Simulation summary

1. P-4m2 phase of InAlP₂ with silicon substituted for 3.12% of its indium atoms (3.4×10²⁰ dopants per cm³), ordered alloy, periodic array of neutral dopants, at the undoped r2SCAN lattice, no spin-orbit coupling: LAK on r2SCAN geometries (remark: not checked against measurements) E_c(0.21 of Γ→Z) − E_CBM in the undoped host 0.137 eV, E_C,R − E_CBM (undoped host) 0.323 eV, doping-induced change in the R conduction-valley energy relative to the CBM 0.020 eV